Computed values

Within r²SCAN+rVV10, a rock-salt KH(100)/tetragonal K2MgH4(001) junction is found to have a work of separation of 0.414 J/m², a shortest distance across of 2.75 Å and an interface dipole of -0.224 eV.